Crystal & Space group & Case & Method & Result \\
\hline
La3LuNi4Sn2 & Amm2 & - & DFT-r2SCAN & formation energy per atom -0.53 eV per atom \\
SnRa2 (111) & #225 & 9.8 Å film & r2SCAN+SOC & ionization potential 2.12 eV \\